[r²SCAN+rVV10] Mo(110), with half a layer of O in threefold hollows (2×1), etch step *Mo + *OH + HF(g) → *Mo-F + H2O(g) (HF turning OH into H2O; once the site has reacted with 1 HF), 1.12 nm² supercell: length of the new Mo-F bond in the product = 2.38 Å